Relaxed structures from a DFT study of these cases:
- an O vacancy with 2 N in place of 2 O beside it near the interface of orthorhombic Hf0.5Zr0.5O2(100) on amorphous SiO2
- an O vacancy near the interface of orthorhombic Hf0.5Zr0.5O2(100) on amorphous SiO2

They can include metastable forms and reference structures, such as a clean host or a free molecule. Learned potentials proposed many of the starting structures, and made any amorphous part.

A periodic cell (Hf25N2O171Si37Zr25, charge +4, net moment 2 μB), relaxed in r2SCAN:
260
Lattice="11.3069 0 0 0.0483 11.343 0 0 0 25.8547" pbc="T T T"
O 11.171 10.28 0.043
O 6.723 1.044 0.149
O 2.827 5.998 0.151
O 4.93 7.65 0.194
O 7.25 8.828 0.235
O 9.297 1.849 0.287
O 0.299 6.742 0.291
O 4.858 4.077 0.406
O 2.439 10.909 0.372
Zr 2.444 1.83 0.904
Zr 9.101 4.085 0.895
Hf 1.062 4.926 0.854
Hf 3.537 9.253 0.956
Zr 11.273 8.582 1.135
Zr 4.631 5.831 1.218
Zr 6.825 10.673 1.24
Hf 5.932 2.748 1.332
Hf 8.221 7.379 1.348
Hf 10.47 0.594 1.425
O 8.795 10.721 1.749
O 4.264 1.575 1.784
O 10.905 3.673 1.82
O 6.579 6.175 1.832
O 1.839 8.452 1.864
O 7.7 3.311 2.42
O 2.041 3.416 2.413
O 5.322 10.117 2.41
O 0.935 1.085 2.484
O 9.898 7.914 2.52
O 8.893 5.595 2.561
O 4.16 7.944 2.613
O 6.524 1.019 2.748
O 3.269 5.601 2.667
O 11.036 10.216 2.7
O 0.715 6.123 2.936
O 7.477 8.669 2.949
O 5.306 3.968 3.028
O 9.798 1.602 3.143
O 3.012 10.74 3.106
Zr 2.416 7.338 3.546
Zr 4.607 0.524 3.592
Zr 0.275 2.844 3.573
Zr 7.05 5.105 3.591
Zr 9.248 9.684 3.668
Hf 5.63 8.613 3.909
Hf 7.968 1.805 4.003
Hf 3.43 4.074 3.968
Hf 10.304 6.295 3.953
Hf 1.253 10.879 3.975
O 5.82 6.546 4.444
O 3.473 1.98 4.492
O 10.323 4.223 4.516
O 1.243 8.781 4.51
O 8.129 11.107 4.569
O 9.588 8.085 5.023
O 5.064 10.355 5.05
O 0.5 1.283 5.09
O 7.329 3.546 5.067
O 2.756 5.826 5.113
O 1.657 3.575 5.202
O 8.452 5.835 5.183
O 3.939 8.108 5.235
O 6.181 1.298 5.328
O 10.714 10.366 5.32
O 4.688 4.264 5.705
O 0.15 6.503 5.735
O 6.974 8.839 5.656
O 2.415 11.081 5.795
O 9.184 1.995 5.896
Zr 9.126 4.102 6.233
Zr 4.597 6.366 6.198
Zr 0.098 8.597 6.25
Zr 2.289 1.821 6.251
Zr 6.866 10.891 6.255
Hf 8.139 7.436 6.506
Hf 10.4 0.555 6.601
Hf 5.88 2.903 6.592
Hf 1.41 5.158 6.597
Hf 3.651 9.688 6.568
O 6.435 6.257 7.08
O 1.941 8.526 7.127
O 4.14 1.748 7.177
O 10.954 3.982 7.206
O 8.676 10.868 7.26
O 9.877 7.99 7.629
O 7.659 3.468 7.73
O 3.187 5.69 7.69
O 5.394 10.264 7.687
O 0.761 1.195 7.762
O 2.071 3.425 7.843
O 8.807 5.713 7.809
O 4.303 8.013 7.847
O 6.513 1.193 7.968
O 11.041 10.245 7.958
O 7.502 8.541 8.294
O 5.312 3.963 8.405
O 0.784 6.267 8.371
O 3.035 10.82 8.425
Zr 2.545 7.473 8.84
Zr 4.694 0.68 8.88
Zr 0.262 3.006 8.893
Zr 6.958 5.325 8.866
Zr 9.175 9.678 8.882
O 9.761 1.731 8.965
Hf 10.221 6.391 9.13
Hf 3.51 4.131 9.243
Hf 5.685 8.727 9.249
Hf 7.713 2.125 9.327
Hf 1.243 10.885 9.276
O 5.673 6.658 9.699
O 1.281 8.842 9.681
O 3.536 2.029 9.941
O 10.301 4.362 9.859
O 8.231 0.048 10.09
O 2.773 5.878 10.241
O 9.68 8.123 10.185
O 5.157 10.512 10.315
O 0.573 1.379 10.449
O 1.67 3.614 10.401
O 7.222 3.867 10.404
O 8.413 6.052 10.398
O 6.106 1.528 10.573
O 3.916 8.261 10.584
O 10.745 10.396 10.584
O 7.18 9.121 10.788
Hf 9.952 0.903 10.88
O 4.621 4.343 11.093
O 0.031 6.523 11.096
O 2.305 10.993 11.213
O 8.763 2.367 11.434
Zr 0.186 8.562 11.393
Zr 4.447 6.456 11.498
Zr 6.639 11.033 11.548
Zr 2.395 1.742 11.568
Zr 9.028 4.425 11.577
Hf 1.342 5.13 11.653
Hf 8.24 7.673 11.765
Hf 6.015 3.145 12.145
O 6.409 6.554 12.149
O 10.897 3.971 12.42
O 1.816 8.416 12.365
Hf 3.394 9.606 12.37
O 8.926 0.095 12.764
O 2.744 6.026 12.822
O 9.825 8.681 12.752
O 3.702 1.105 12.936
O 8.875 6.049 13.05
O 6.309 1.284 13.088
N 1.986 3.33 13.122
O 5.26 10.461 13.097
O 7.494 4.077 13.248
O 4.592 7.814 13.232
O 7.26 8.563 13.358
O 4.729 3.488 13.605
Si 6.138 7.45 13.558
N 9.82 11.145 13.624
Si 4.988 0.597 13.815
Si 0.456 3.73 13.791
O 0.698 5.343 14.178
Si 7.887 5.383 14.217
Si 10.047 9.41 14.179
O 2.791 9.915 14.246
Si 3.28 3.519 14.31
Si 2.2 6.052 14.403
O 0.255 9.191 14.536
O 6.608 6.323 14.646
O 11.089 2.605 14.671
O 3.115 4.948 15.107
O 2.131 7.457 15.124
Si 1.785 9.048 15.149
O 8.942 9.313 15.295
O 4.939 0.775 15.414
O 2.997 2.391 15.437
O 8.732 5.103 15.547
O 0.326 0.282 15.92
Si 11.071 1.784 16.084
Si 4.205 1.9 16.401
O 9.511 1.653 16.462
O 5.135 3.22 16.618
O 9.702 7.315 16.671
O 1.645 9.533 16.685
Si 9.464 5.732 16.884
Si 9.17 8.832 16.852
O 10.836 4.914 17.086
O 0.618 2.618 17.165
Si 0.474 10.553 17.165
O 7.568 3.067 17.406
O 10.367 9.768 17.392
O 7.758 8.979 17.61
Si 8.761 2.093 17.835
O 3.732 1.392 17.863
Si 6.113 3.567 17.87
Si 11.168 3.691 18.122
O 6.171 5.128 18.315
O 8.693 5.529 18.26
O 0.707 0.063 18.499
O 8.215 0.779 18.578
O 9.851 2.932 18.702
O 5.639 2.646 19.107
Si 7.055 8.814 19.09
Si 7.41 5.751 19.2
O 5.435 8.904 19.235
O 0.768 4.175 19.331
Si 4.293 1.787 19.366
O 1.19 6.788 19.627
O 7.395 7.314 19.56
O 0.589 9.319 19.901
Si 8.448 0.026 19.994
O 7.694 9.968 20.02
Si 0.294 10.89 19.978
O 4.689 0.442 20.142
O 10.046 11.097 20.219
O 3.33 2.629 20.378
Si 1.174 5.337 20.352
O 3.033 8.56 20.378
Si 1.48 8.135 20.486
O 7.566 4.937 20.578
Si 4.617 8.652 20.631
O 2.659 5.085 20.907
O 1.028 0.337 21.125
O 7.988 1.022 21.156
O 5.112 4.345 21.2
Si 3.599 3.888 21.4
O 5.152 7.315 21.372
O 0.185 5.407 21.642
Si 4.678 0.051 21.72
O 4.945 9.808 21.718
Si 6.586 4.54 21.8
O 0.949 7.889 22.006
O 3.284 0.411 22.404
Si 7.236 1.577 22.439
O 7.112 3.175 22.45
Si 1.705 0.602 22.547
O 5.806 0.848 22.556
Si 0.398 6.559 22.765
O 6.483 5.702 22.929
Si 5.452 6.948 22.914
O 3.388 3.646 23.001
O 1.394 2.083 23.134
O 10.35 6.708 23.633
O 4.074 6.631 23.691
O 6.165 8.182 23.722
O 1.228 10.886 23.676
O 8.124 1.278 23.78
O 1.564 6.201 23.824
Si 2.515 2.819 24.077
Si 2.777 6.91 24.627
O 3.322 1.725 24.953
O 2.613 8.445 25.14
Si 7.935 1.851 25.248
Si 10.158 6.414 25.218
Si 5.88 8.667 25.207
Si 1.13 11.095 25.25
O 1.865 3.562 25.435
O 10.658 4.753 25.478
O 7.439 3.36 25.615
O 5.199 10.088 25.611
O 0.596 1.22 25.798
O 8.62 5.875 25.797
O 9.663 7.971 25.811

A periodic cell (Hf25N2O171Si37Zr25, charge -2), relaxed in r2SCAN:
260
Lattice="11.3069 0 0 0.0483 11.343 0 0 0 25.8547" pbc="T T T"
O 9.69 7.983 0
O 11.186 10.264 0.034
O 6.727 1.064 0.133
O 9.309 1.857 0.232
O 2.871 6.011 0.153
O 4.941 7.653 0.227
O 7.267 8.843 0.245
O 0.354 6.784 0.295
O 4.891 4.133 0.371
O 2.446 10.927 0.366
Zr 9.115 4.113 0.945
Zr 2.417 1.85 0.965
Hf 1.099 4.986 0.981
Hf 3.563 9.327 1.095
Zr 11.305 8.602 1.197
Hf 5.912 2.787 1.339
Zr 4.647 5.842 1.301
Zr 6.849 10.704 1.274
Hf 10.465 0.616 1.441
Hf 8.236 7.401 1.403
O 4.258 1.602 1.749
O 8.809 10.744 1.716
O 10.92 3.673 1.813
O 6.601 6.202 1.839
O 1.872 8.441 1.87
O 7.693 3.32 2.4
O 2.031 3.423 2.42
O 5.328 10.085 2.389
O 0.951 1.095 2.459
O 8.903 5.615 2.571
O 9.922 7.928 2.557
O 6.486 1.031 2.711
O 3.198 5.593 2.656
O 4.169 7.919 2.653
O 11.046 10.243 2.677
O 0.699 6.122 2.914
O 7.497 8.68 2.945
O 5.293 4.049 2.967
O 3.022 10.717 2.991
O 9.793 1.625 3.087
Zr 4.614 0.519 3.62
Zr 0.273 2.865 3.631
Zr 2.442 7.346 3.645
Zr 7.074 5.128 3.651
Zr 9.289 9.699 3.739
Hf 7.959 1.815 4.013
Hf 3.442 4.097 4.029
Hf 10.317 6.311 4.032
Hf 5.668 8.6 3.963
Hf 1.272 10.894 3.988
O 3.496 2.005 4.409
O 5.837 6.537 4.445
O 10.333 4.246 4.487
O 1.258 8.809 4.483
O 8.088 11.102 4.474
O 0.519 1.3 5.04
O 7.307 3.564 5.035
O 5.079 10.348 5.003
O 2.772 5.835 5.129
O 9.585 8.107 5.058
O 1.686 3.585 5.199
O 8.486 5.838 5.216
O 3.956 8.094 5.237
O 6.192 1.306 5.283
O 10.746 10.396 5.257
O 9.18 2.009 5.727
O 4.7 4.263 5.696
O 0.206 6.539 5.703
O 6.973 8.809 5.65
O 2.498 11.1 5.684
Zr 2.335 1.832 6.29
Zr 9.112 4.085 6.307
Zr 4.598 6.375 6.3
Zr 0.096 8.663 6.31
Zr 6.862 10.907 6.295
Hf 10.392 0.633 6.634
Hf 5.893 2.88 6.65
Hf 8.133 7.449 6.616
Hf 3.664 9.697 6.62
Hf 1.395 5.171 6.68
O 4.167 1.746 7.112
O 10.961 4.002 7.131
O 6.458 6.227 7.096
O 1.958 8.536 7.108
O 8.714 10.805 7.089
O 0.871 1.16 7.645
O 9.923 7.963 7.634
O 5.416 10.245 7.613
O 7.663 3.434 7.7
O 3.186 5.683 7.709
O 2.031 3.426 7.849
O 4.332 7.986 7.825
O 11.068 10.256 7.843
O 6.536 1.185 7.911
O 8.815 5.704 7.857
O 7.518 8.542 8.322
O 3.062 10.802 8.343
O 9.772 1.757 8.371
O 5.299 3.961 8.396
O 0.774 6.275 8.366
Zr 0.203 2.891 8.895
Zr 6.981 5.239 8.94
Zr 2.555 7.5 8.921
Zr 9.216 9.775 8.903
Zr 4.768 0.631 8.972
Hf 10.22 6.469 9.201
Hf 3.507 4.047 9.301
Hf 5.705 8.685 9.345
Hf 1.265 10.918 9.269
Hf 7.943 1.876 9.357
O 1.217 8.837 9.66
O 3.524 1.99 9.829
O 5.764 6.573 9.756
O 8.116 11.215 9.76
O 10.436 4.406 9.853
O 9.566 8.175 10.22
O 5.263 10.475 10.196
O 0.476 1.347 10.253
O 2.736 5.826 10.269
O 1.636 3.565 10.413
O 7.333 3.718 10.399
O 8.471 5.962 10.433
O 3.92 8.091 10.425
O 10.677 10.456 10.399
O 6.189 1.496 10.603
O 6.982 8.865 11.033
O 9.211 2.212 11.098
O 4.593 4.304 11.087
O 11.334 6.608 11.073
O 2.257 11.06 11.053
Zr 0.073 8.713 11.445
Zr 9.104 4.247 11.491
Zr 2.199 1.811 11.599
Hf 1.248 5.15 11.58
Zr 4.385 6.484 11.572
Zr 6.742 10.926 11.747
Hf 10.324 0.559 11.778
Hf 8.184 7.509 11.907
Hf 6.002 3.071 12.061
O 6.397 6.189 12.201
O 1.751 8.685 12.393
O 8.569 11.18 12.403
O 10.925 4.06 12.534
O 2.42 6.153 12.876
O 9.823 8.291 12.893
O 8.88 5.757 13.036
O 3.389 0.81 13.146
O 6.036 1.299 13.075
N 2.003 3.413 13.14
Hf 1.947 10.534 13.059
N 11.149 10.469 13.119
O 7.668 3.666 13.225
O 5.384 10.339 13.247
O 4.598 7.194 13.529
O 4.711 3.397 13.556
Si 6.147 6.893 13.713
O 7.266 8.026 13.666
Si 4.86 0.418 13.816
Si 0.5 3.725 13.868
Si 10.281 9.354 14.061
Si 8.011 4.979 14.182
Si 3.303 3.538 14.27
Si 2.173 6.013 14.514
O 0.713 5.195 14.595
O 11.121 2.529 14.685
O 6.659 5.707 14.73
O 2.499 9.884 14.863
O 0.088 8.629 15.01
O 3.268 4.969 15.052
O 9.057 9.647 15.106
O 4.822 0.695 15.449
O 2.941 2.448 15.448
O 8.947 4.855 15.511
O 2.194 7.287 15.486
Si 1.601 8.79 15.593
O 0.291 0.246 16.08
Si 11.089 1.784 16.113
Si 4.136 1.864 16.353
O 9.526 1.712 16.515
O 9.354 7.366 16.468
O 5.133 3.14 16.582
Si 8.981 8.956 16.574
Si 9.433 5.78 16.767
O 1.355 9.358 17.121
O 0.584 2.73 17.168
O 10.869 5.168 17.222
O 7.52 9.112 17.323
Si 0.223 10.503 17.31
O 7.541 3.052 17.472
O 10.078 9.772 17.471
Si 6.062 3.545 17.825
O 3.635 1.454 17.866
Si 8.807 2.174 17.876
Si 11.177 3.842 18.109
O 8.591 5.529 18.111
O 6.065 5.12 18.232
O 0.345 0.128 18.61
O 8.359 0.855 18.671
O 9.855 3.094 18.712
Si 6.931 8.889 18.831
Si 7.321 5.803 19.029
O 5.57 2.687 19.107
O 5.331 8.991 19.174
Si 4.212 1.847 19.344
O 0.801 4.266 19.341
O 7.273 7.383 19.271
O 1.245 6.889 19.69
O 7.628 9.963 19.816
O 0.62 9.421 20.021
Si 8.436 11.334 20.023
O 4.606 0.499 20.122
Si 0.148 10.943 20.117
O 3.288 2.687 20.404
Si 1.193 5.418 20.376
O 7.496 5.096 20.471
O 3.053 8.666 20.519
O 9.911 10.973 20.517
Si 1.504 8.224 20.578
Si 4.656 8.763 20.647
O 2.668 5.147 20.949
O 0.886 0.497 21.18
O 7.77 0.913 21.171
O 5.093 4.387 21.206
Si 3.583 3.929 21.442
O 5.223 7.432 21.374
Si 4.623 0.154 21.709
Si 6.588 4.634 21.723
O 0.197 5.48 21.659
O 5.056 9.937 21.699
O 0.934 7.954 22.072
O 3.188 0.375 22.348
O 7.194 3.26 22.291
Si 7.147 1.662 22.423
Si 1.638 0.678 22.585
O 5.638 1.093 22.551
Si 0.423 6.601 22.824
O 6.506 5.767 22.878
Si 5.472 7.018 22.925
O 3.386 3.68 23.034
O 1.388 2.168 23.16
O 8.039 1.359 23.745
O 4.088 6.678 23.661
O 10.372 6.727 23.675
O 1.18 10.938 23.682
O 1.62 6.242 23.826
O 6.173 8.229 23.757
Si 2.515 2.865 24.146
Si 2.82 6.961 24.673
O 3.306 1.728 24.951
O 2.661 8.492 25.152
Si 7.924 1.89 25.254
Si 10.192 6.435 25.279
Si 5.876 8.685 25.266
Si 1.131 11.104 25.275
O 1.882 3.598 25.493
O 10.696 4.796 25.529
O 7.449 3.398 25.603
O 5.205 10.112 25.629
O 0.59 1.233 25.786
O 8.642 5.892 25.812

A periodic cell (Hf25N2O171Si37Zr25), relaxed in r2SCAN:
260
Lattice="11.3069 0 0 0.0483 11.343 0 0 0 25.8547" pbc="T T T"
O 11.188 10.27 0.049
O 6.735 1.058 0.144
O 2.878 6.006 0.146
O 9.312 1.848 0.239
O 4.953 7.652 0.216
O 7.274 8.837 0.245
O 0.355 6.773 0.301
O 4.892 4.115 0.391
O 2.453 10.917 0.376
Zr 9.124 4.101 0.934
Zr 2.432 1.844 0.961
Hf 1.104 4.973 0.958
Hf 3.566 9.293 1.046
Zr 11.306 8.596 1.187
Hf 5.926 2.772 1.344
Zr 4.652 5.839 1.282
Zr 6.848 10.692 1.268
Hf 10.47 0.61 1.442
Hf 8.242 7.392 1.391
O 8.812 10.736 1.736
O 4.266 1.596 1.775
O 10.928 3.67 1.824
O 6.605 6.193 1.844
O 1.875 8.439 1.874
O 7.703 3.313 2.412
O 2.044 3.413 2.442
O 5.327 10.087 2.392
O 0.95 1.092 2.482
O 8.909 5.605 2.577
O 4.178 7.914 2.64
O 9.924 7.921 2.553
O 6.5 1.021 2.731
O 3.218 5.588 2.659
O 11.054 10.234 2.689
O 0.713 6.122 2.929
O 5.305 4.027 2.994
O 7.499 8.674 2.95
O 3.022 10.729 3.039
O 9.8 1.616 3.108
Zr 4.614 0.513 3.616
Zr 0.282 2.858 3.624
Zr 7.077 5.114 3.637
Zr 2.445 7.339 3.619
Zr 9.289 9.693 3.723
Hf 5.664 8.599 3.944
Hf 7.966 1.805 4.014
Hf 3.45 4.088 4.022
Hf 10.322 6.301 4.017
Hf 1.269 10.895 3.995
O 3.51 1.996 4.462
O 10.34 4.238 4.506
O 5.839 6.533 4.455
O 1.263 8.803 4.495
O 8.101 11.094 4.507
O 7.318 3.553 5.048
O 5.085 10.341 5.013
O 0.526 1.3 5.079
O 2.786 5.827 5.134
O 9.594 8.094 5.054
O 1.692 3.579 5.215
O 8.486 5.829 5.22
O 3.956 8.099 5.233
O 6.2 1.293 5.32
O 10.736 10.392 5.277
O 4.711 4.253 5.717
O 0.208 6.525 5.715
O 6.98 8.803 5.659
O 2.482 11.095 5.734
O 9.188 2.002 5.756
Zr 2.34 1.829 6.293
Zr 9.123 4.077 6.292
Zr 4.615 6.372 6.268
Zr 0.111 8.643 6.282
Zr 6.87 10.882 6.283
Hf 10.398 0.63 6.636
Hf 5.898 2.876 6.645
Hf 8.142 7.431 6.59
Hf 3.662 9.688 6.607
Hf 1.405 5.162 6.669
O 6.466 6.226 7.106
O 1.966 8.528 7.118
O 8.712 10.825 7.15
O 4.174 1.735 7.179
O 10.976 3.997 7.156
O 9.926 7.954 7.633
O 5.4 10.251 7.622
O 0.866 1.151 7.705
O 7.665 3.42 7.708
O 3.204 5.672 7.72
O 4.341 7.975 7.811
O 11.087 10.238 7.845
O 2.058 3.406 7.864
O 8.821 5.689 7.856
O 6.57 1.141 7.959
O 7.529 8.561 8.32
O 9.788 1.772 8.42
O 5.314 3.94 8.415
O 0.785 6.262 8.383
O 3.056 10.809 8.413
Zr 0.199 2.898 8.897
Zr 6.984 5.237 8.933
Zr 2.574 7.491 8.904
Zr 9.248 9.728 8.864
Zr 4.788 0.616 8.95
Hf 10.22 6.436 9.186
Hf 7.929 1.915 9.348
Hf 3.519 4.12 9.276
Hf 5.704 8.648 9.314
Hf 1.23 10.915 9.259
O 5.75 6.562 9.742
O 1.264 8.838 9.668
O 10.428 4.387 9.881
O 3.603 2.008 9.984
O 8.379 11.285 9.956
O 9.577 8.143 10.214
O 5.243 10.446 10.187
O 2.74 5.835 10.277
O 0.497 1.372 10.375
O 1.675 3.567 10.38
O 7.331 3.706 10.398
O 8.461 5.964 10.441
O 3.926 8.092 10.422
O 10.713 10.367 10.361
O 6.21 1.442 10.612
O 6.965 8.862 11.015
O 4.612 4.322 11.088
O 11.333 6.591 11.084
O 9.154 2.21 11.179
O 2.179 11.112 11.157
Zr 0.103 8.656 11.399
Zr 2.27 1.804 11.457
Zr 9.08 4.282 11.52
Hf 9.802 0.361 11.608
Hf 1.252 5.123 11.58
Zr 4.39 6.494 11.582
Zr 6.529 10.84 11.804
Hf 8.199 7.549 11.921
Hf 5.986 3.05 12.056
O 6.405 6.257 12.2
O 1.769 8.647 12.404
O 10.911 4.041 12.519
O 8.361 10.989 12.582
O 2.408 6.134 12.874
O 9.843 8.469 12.85
O 8.881 5.802 13.042
O 5.92 1.252 13.067
N 1.976 3.357 13.086
Hf 1.974 10.412 13.129
N 11.178 10.711 13.057
O 3.254 0.803 13.194
O 7.63 3.716 13.215
O 5.172 10.324 13.254
O 4.672 3.359 13.52
O 4.588 7.231 13.525
Si 6.143 6.956 13.714
O 7.258 8.1 13.655
Si 4.737 0.43 13.863
Si 0.482 3.696 13.851
Si 10.313 9.544 14.025
Si 3.271 3.509 14.249
Si 7.996 5.022 14.192
Si 2.15 5.99 14.513
O 11.156 2.441 14.613
O 0.703 5.152 14.578
O 6.656 5.771 14.728
O 0.172 8.791 14.886
O 2.614 9.824 14.902
O 3.257 4.947 15.014
O 9.107 9.733 15.106
O 2.904 2.447 15.441
O 4.757 0.698 15.477
O 8.949 4.875 15.494
O 2.126 7.254 15.491
Si 1.629 8.787 15.621
O 0.307 0.24 16.086
Si 11.088 1.776 16.093
Si 4.09 1.889 16.384
O 9.395 7.401 16.388
O 9.523 1.727 16.476
O 5.104 3.152 16.574
Si 8.999 8.985 16.555
Si 9.444 5.821 16.745
O 0.573 2.767 17.107
O 1.353 9.347 17.128
O 10.878 5.208 17.193
O 7.535 9.111 17.294
Si 0.233 10.509 17.331
O 7.525 3.058 17.435
O 10.093 9.775 17.473
Si 8.803 2.195 17.843
Si 6.051 3.556 17.814
O 3.59 1.484 17.886
Si 11.179 3.873 18.075
O 8.584 5.582 18.071
O 6.064 5.131 18.207
O 0.371 0.134 18.619
O 8.377 0.878 18.648
O 9.85 3.131 18.661
Si 6.938 8.906 18.812
Si 7.316 5.822 19.008
O 5.556 2.697 19.092
O 5.338 9.016 19.153
O 0.811 4.282 19.305
O 7.265 7.399 19.261
Si 4.2 1.862 19.36
O 1.262 6.898 19.678
O 7.646 9.984 19.78
Si 8.396 0.015 20.004
O 0.597 9.414 20.027
O 4.601 0.51 20.123
Si 0.155 10.946 20.127
O 3.283 2.694 20.426
O 7.497 5.095 20.439
Si 1.2 5.425 20.357
O 3.055 8.703 20.495
O 9.917 11.009 20.51
Si 1.514 8.232 20.57
Si 4.659 8.783 20.626
O 2.666 5.152 20.953
O 7.766 0.932 21.149
O 0.907 0.486 21.188
O 5.098 4.391 21.205
O 5.209 7.443 21.353
Si 3.588 3.942 21.45
O 0.194 5.485 21.636
Si 4.636 0.159 21.709
Si 6.599 4.641 21.703
O 5.075 9.944 21.687
O 0.967 7.946 22.072
O 7.208 3.275 22.285
O 3.207 0.368 22.371
Si 7.154 1.676 22.41
O 5.648 1.105 22.549
Si 1.656 0.668 22.591
Si 0.431 6.595 22.806
O 6.519 5.783 22.852
Si 5.477 7.026 22.897
O 3.396 3.692 23.047
O 1.406 2.155 23.177
O 8.041 1.365 23.739
O 4.098 6.679 23.651
O 10.384 6.72 23.67
O 6.181 8.232 23.741
O 1.19 10.931 23.693
O 1.618 6.222 23.825
Si 2.533 2.862 24.145
Si 2.824 6.944 24.65
O 3.327 1.734 24.97
Si 7.928 1.883 25.247
O 2.663 8.474 25.15
Si 5.891 8.681 25.247
Si 10.199 6.427 25.267
Si 1.137 11.102 25.28
O 1.892 3.588 25.501
O 10.702 4.784 25.527
O 7.452 3.39 25.616
O 5.216 10.105 25.626
O 0.602 1.23 25.805
O 8.651 5.884 25.815
O 9.696 7.976 25.849
